According to r²SCAN, ReFePt2 [Pmmm] (remark: not the ground state) has a net moment of 0.00 μB/atom.